Calculated properties

When a (001) slab of Pd33RhMn10I2 in Amm2, #38 is calculated with RPBE, the E_ads(H) from RPBE is 0.07 eV, the *CO adsorption energy ΔE from RPBE is -0.02 eV and the E_ads(H) − E_ads(CO) (RPBE) is 0.09 eV. When Hf2AlMgN4 in P4/mmm, #123 is calculated with r2SCAN, the bulk modulus B_0 is 245 GPa. We ran HSE06 on InSb3S6 in Cmc2_1, #36 and found that its calculated direct gap E_g^dir is 2.03 eV and its calculated band gap including spin-orbit coupling is 1.91 eV. When NbSbO5 in P-1, #2 is calculated with r2SCAN, the G is 82 GPa and the modulus of elasticity is 202 GPa. When Hg10Zn6BeTcO18 in P1 is calculated with HSEsol (remark: the magnetic order is undecided), the magnetic moment is 0.08 μ_B/atom. We ran r²SCAN, against HSE06's band edges on interstitial H in CuBe2InTe4 in I-42m and found that its depth of the donor charge transition level from the CBM is 0.98 eV, its acceptor ionization energy is 0.59 eV, its depth ΔE of the deepest defect level from the closer of E_c and E_v is 0.59 eV and its formation energy of H_i⁺ at the VBM is 1.41 eV. When BeMn15VNb15 in R3m, #160 is calculated with r2SCAN, the ρ_calc is 8.42 g cm⁻³, the E_hull (compound itself excluded from the hull) is 81 meV per atom, the cohesive energy is 4.75 eV per atom and the DOS at the Fermi level is 0.40 per eV per atom. We ran RPBE on a (001) slab of GaZn23Ni34NaGe5 in Cmmm, #65 and found that its E_ads(O) from RPBE is 0.38 eV, its *CO adsorption energy ΔE from RPBE is -1.32 eV and its E_ads(O) − E_ads(CO) (RPBE) is 1.70 eV. We ran the study of doping limits (r²SCAN+rVV10, against HSE06's band edges) on ordered Ba0.5Ca0.5Te in R-3m, #166 and found that its p-type doping limit relative to the valence band maximum is -0.45 eV and its n-type Fermi-level pinning position below the conduction band edge is -1.32 eV. We ran G₀W₀@r²SCAN, with the vacuum from r²SCAN on the (101) surface of Li6TeS2 in Immm and found that its E_vac − E_VBM at the G0W0 level is 5.55 eV and its electron affinity χ at the G_0W_0 level is 1.23 eV. We ran r²SCAN+rVV10 on SiPSe in C2 and found that its ρ_calc is 3.22 g cm⁻³, its E_hull (compound itself excluded from the hull) is 24 meV per atom and its cohesive energy is 4.00 eV per atom. We ran r2SCAN on a (130) slab of SrNaBO3 in P2_1/c, #14 and found that its γ_surf is 0.85 J m⁻². When LiLaCdTeO6 in Pc is calculated with HSEsol, the calculated direct gap E_g^dir is 4.63 eV, the calculated band gap including spin-orbit coupling is 4.47 eV, the ρ_calc is 6.72 g cm⁻³ and the E_hull (compound itself excluded from the hull) is 37 meV per atom. We ran HSE06 on CaRb2H2F2 in I4/mmm, #139 and found that its calculated band gap E_g is 5.09 eV. We ran r2SCAN on ordered Ge0.125Si0.875C in P3m1, #156 and found that its ρ_calc is 3.60 g cm⁻³, its E_hull (compound itself excluded from the hull) is 56 meV per atom and its cohesive energy is 6.29 eV per atom. When ZnGaAlO4 in Imma is calculated with r2SCAN, the ρ_calc is 5.44 g cm⁻³, the E_hull (compound itself excluded from the hull) is 8 meV per atom and the cohesive energy is 5.20 eV per atom. We ran r2SCAN on CoFe3Zr2 in R-3m, #166 and found that its volume is 14.8 Å³ per atom. We ran r²SCAN+U+rVV10 on Mo2NiO7 in P-1, #2 and found that its volume is 11.2 Å³ per atom. When Ta3AsS6 in P6_3/mcm, #193 is calculated with PBEsol, the G is 56 GPa and the modulus of elasticity is 132 GPa. We ran r2SCAN on a (201) slab of PdRe3Ti4 in P4/mmm, #123 and found that its γ_surf is 2.76 J m⁻². When ZnDyAsO in R-3m, #166 is calculated with HSE06 (remark: 4f levels left out), the calculated direct gap E_g^dir is 1.43 eV and the calculated band gap including spin-orbit coupling is 1.24 eV. When Zr5Si4 in P6_3/mcm, #193 is calculated with r2SCAN, the G is 91 GPa and the modulus of elasticity is 223 GPa. When Ti5Sb6 in P-31c, #163 is calculated with r2SCAN, the ρ_calc is 6.29 g cm⁻³, the E_hull (compound itself excluded from the hull) is 30 meV per atom, the cohesive energy is 4.01 eV per atom and the DOS at the Fermi level is 0.57 per eV per atom. When Hf6N7 in P-3m1, #164 is calculated with r2SCAN, the volume is 11.6 Å³ per atom.